{"formula": "monoclinic ScVTe2O8", "sg": "P2_1/c", "case": "(100) facet", "xc": "r2SCAN+rVV10", "ionisation energy [eV]": 7.5}
{"formula": "cubic diamond (C)", "case": "(311) facet", "xc": "DFT-r2SCAN", "ionisation energy [eV]": 6.2, "lab value": "C (diamond, Fd-3m): ionisation energy 6.02 eV (single crystal, photoelectric threshold, type IIb, photoemission)"}